Within r²SCAN, hexagonal V₃S₄ (P6₃/m, hexagonal) is found to have an absorptive part of the interband relative permittivity at 3 eV of 7.5 and an absorptive part of the interband relative permittivity at 5 eV of 7.2. monoclinic La₄Pd₁₀In₂₁ (C2/m, monoclinic) was studied in r²SCAN, where its absorptive part of the interband relative permittivity at 3 eV equals 13 and its absorptive part of the interband relative permittivity at 5 eV equals 6.6. Within r²SCAN, TiNbPdCu (P4mm) is found to have an absorptive part of the interband relative permittivity at 0.5 eV of 29, an absorptive part of the interband relative permittivity at 0.75 eV of 28, an absorptive part of the interband relative permittivity at 1 eV of 28, an absorptive part of the interband relative permittivity at 1.25 eV of 33, an absorptive part of the interband relative permittivity at 1.5 eV of 41 and an absorptive part of the interband relative permittivity at 2 eV of 29. tetragonal ordered Hf₀.₅Zr₀.₅NbGe (I4mm, tetragonal) was studied in r²SCAN, where its absorptive part of the interband relative permittivity at 0.5 eV equals 37, its absorptive part of the interband relative permittivity at 0.75 eV equals 36, its absorptive part of the interband relative permittivity at 1 eV equals 35, its absorptive part of the interband relative permittivity at 1.25 eV equals 28, its absorptive part of the interband relative permittivity at 1.5 eV equals 26 and its absorptive part of the interband relative permittivity at 2 eV equals 25. Mg2AgBi (P4/mmm) was studied in r²SCAN, where its absorptive part of the interband relative permittivity at 3 eV equals 8.0 and its absorptive part of the interband relative permittivity at 5 eV equals 2.8. Within r²SCAN, Hf3PdAu2Al3 (P-62m) is found to have an absorptive part of the interband relative permittivity at 3 eV of 16 and an absorptive part of the interband relative permittivity at 5 eV of 9.4. Within r²SCAN, orthorhombic Y₅In₆ (Immm, orthorhombic) is found to have an absorptive part of the interband relative permittivity at 0.5 eV of 49, an absorptive part of the interband relative permittivity at 0.75 eV of 32, an absorptive part of the interband relative permittivity at 1 eV of 28, an absorptive part of the interband relative permittivity at 1.25 eV of 23, an absorptive part of the interband relative permittivity at 1.5 eV of 21 and an absorptive part of the interband relative permittivity at 2 eV of 22. hexagonal NdRh₃Si₂ (P6/mmm, hexagonal) was studied in r²SCAN, where its absorptive part of the interband relative permittivity at 0.5 eV equals 22, its absorptive part of the interband relative permittivity at 0.75 eV equals 24, its absorptive part of the interband relative permittivity at 1 eV equals 40, its absorptive part of the interband relative permittivity at 1.25 eV equals 32, its absorptive part of the interband relative permittivity at 1.5 eV equals 17 and its absorptive part of the interband relative permittivity at 2 eV equals 18. rhombohedral Sc₄RhZn₂Al (R3̄m, rhombohedral) was studied in r²SCAN, where its absorptive part of the interband relative permittivity at 3 eV equals 12 and its absorptive part of the interband relative permittivity at 5 eV equals 8.1. hexagonal AgS (P6₃/mmc, hexagonal) was studied in r²SCAN, where its absorptive part of the interband relative permittivity at 3 eV equals 3.5 and its absorptive part of the interband relative permittivity at 5 eV equals 4.0. Within r²SCAN+rVV10, BaPtCuBi2 (P21/m) is found to have an absorptive part of the interband relative permittivity at 3 eV of 13 and an absorptive part of the interband relative permittivity at 5 eV of 8.2. tetragonal Sc₅Mg₂RuIr₂ (P4/mbm, tetragonal) was studied in r²SCAN, where its absorptive part of the interband relative permittivity at 3 eV equals 13 and its absorptive part of the interband relative permittivity at 5 eV equals 9.1. monoclinic WNi₂RhPt (P2₁/m, monoclinic) was studied in r²SCAN, where its absorptive part of the interband relative permittivity at 3 eV equals 28 and its absorptive part of the interband relative permittivity at 5 eV equals 9.1. hexagonal ordered Hf₀.₅Ti₀.₅P (P6₃mc, hexagonal) was studied in r²SCAN, where its absorptive part of the interband relative permittivity at 0.5 eV equals 50, its absorptive part of the interband relative permittivity at 0.75 eV equals 44, its absorptive part of the interband relative permittivity at 1 eV equals 37, its absorptive part of the interband relative permittivity at 1.25 eV equals 27, its absorptive part of the interband relative permittivity at 1.5 eV equals 26 and its absorptive part of the interband relative permittivity at 2 eV equals 17. tetragonal ScPt₆Ga (P4/mmm, tetragonal) was studied in r²SCAN, where its absorptive part of the interband relative permittivity at 3 eV equals 19 and its absorptive part of the interband relative permittivity at 5 eV equals 9.6. La6AgIn5 (Cmmm) was studied in r²SCAN, where its absorptive part of the interband relative permittivity at 3 eV equals 10 and its absorptive part of the interband relative permittivity at 5 eV equals 5.3. Within r²SCAN, tetragonal ZrPt₅Al (P4/mmm, tetragonal) is found to have an absorptive part of the interband relative permittivity at 0.5 eV of 3.8, an absorptive part of the interband relative permittivity at 0.75 eV of 11, an absorptive part of the interband relative permittivity at 1 eV of 13, an absorptive part of the interband relative permittivity at 1.25 eV of 15, an absorptive part of the interband relative permittivity at 1.5 eV of 18 and an absorptive part of the interband relative permittivity at 2 eV of 43. Within r²SCAN, orthorhombic Y₄GaSnN (Cmcm, orthorhombic) is found to have an absorptive part of the interband relative permittivity at 3 eV of 8.5 and an absorptive part of the interband relative permittivity at 5 eV of 7.5. Within r²SCAN, tetragonal Sr₂Mg₅Ga₃ (P4̄m2, tetragonal) is found to have an absorptive part of the interband relative permittivity at 3 eV of 10 and an absorptive part of the interband relative permittivity at 5 eV of 2.9. monoclinic La₇Zn₃ (C2/m, monoclinic) was studied in r²SCAN, where its absorptive part of the interband relative permittivity at 0.5 eV equals 88, its absorptive part of the interband relative permittivity at 0.75 eV equals 70, its absorptive part of the interband relative permittivity at 1 eV equals 55, its absorptive part of the interband relative permittivity at 1.25 eV equals 42, its absorptive part of the interband relative permittivity at 1.5 eV equals 36 and its absorptive part of the interband relative permittivity at 2 eV equals 25. trigonal MnCuSb₂ (P3̄m1, trigonal) was studied in r²SCAN, where its absorptive part of the interband relative permittivity at 0.5 eV equals 57, its absorptive part of the interband relative permittivity at 0.75 eV equals 60, its absorptive part of the interband relative permittivity at 1 eV equals 44, its absorptive part of the interband relative permittivity at 1.25 eV equals 35, its absorptive part of the interband relative permittivity at 1.5 eV equals 33 and its absorptive part of the interband relative permittivity at 2 eV equals 25. tetragonal La₂Pt₃AuAs₄ (P4̄m2, tetragonal) was studied in r²SCAN, where its absorptive part of the interband relative permittivity at 3 eV equals 13 and its absorptive part of the interband relative permittivity at 5 eV equals 8.3. Within r²SCAN, tetragonal Ta₃Pt₄ (I4/mmm, tetragonal) is found to have an absorptive part of the interband relative permittivity at 3 eV of 23 and an absorptive part of the interband relative permittivity at 5 eV of 15. Within r²SCAN, orthorhombic Sr₂Ag₃Ga (Fmmm, orthorhombic) is found to have an absorptive part of the interband relative permittivity at 0.5 eV of 65, an absorptive part of the interband relative permittivity at 0.75 eV of 31, an absorptive part of the interband relative permittivity at 1 eV of 25, an absorptive part of the interband relative permittivity at 1.25 eV of 21, an absorptive part of the interband relative permittivity at 1.5 eV of 21 and an absorptive part of the interband relative permittivity at 2 eV of 8.4.